First-principles data

Formula & Symmetry & Case & Method & Result \\
\hline
zinc-blende SiGe & F-43m, #216 & +1% (110) biaxial strain & AM05 & energy relative to the unstrained structure 2.441 meV/atom; average in-plane stress (σxx + σyy)/2 (tensile > 0) 1.735 GPa \\
SrCu2O2 & I41/amd, #141 & under uniaxial strain of +2% in the [001] direction & PBEsol+D3 & energy relative to the unstrained structure 3.118 meV/atom; uniaxial normal stress (compression negative) 3.172 GPa \\
scheelite-type barium molybdate(VI) & - & under uniaxial strain of +1.6% in the [100] direction & r2SCAN & energy relative to the unstrained structure 0.686 meV/atom; uniaxial normal stress (compression negative) 0.833 GPa \\
Si7C & P-4m2, #115 & -2.4% (110) biaxial strain, out-of-plane dimension fixed & Tersoff (force field) & energy relative to the unstrained structure 17.43 meV/atom; average in-plane stress (σxx + σyy)/2 (tensile > 0) -7.138 GPa \\
zinc tin diphosphide & P-4m2, #115 & -1% (001) biaxial strain & r2SCAN & energy relative to the unstrained structure 1.782 meV/atom; average in-plane stress (σxx + σyy)/2 (tensile > 0) -1.212 GPa \\
bromellite (beryllium monoxide) & - & sheared by +3.6% between the [0001] and [1-100] axes & r²SCAN-L & energy relative to the unstrained structure 3.956 meV/atom; stress in shear 5.088 GPa \\
SrMg2N2 & P-3m1 & +0.75% uniaxial strain along [1-100] & r2SCAN & energy relative to the unstrained structure 0.407 meV/atom; uniaxial normal stress (compression negative) 1.323 GPa \\
anatase TiO2 & I41/amd & -0.8% biaxial strain in the (001) plane & GFN1-xTB (tight binding) & energy relative to the unstrained structure 0.902 meV/atom; average in-plane stress (σxx + σyy)/2 (tensile > 0) -1.770 GPa \\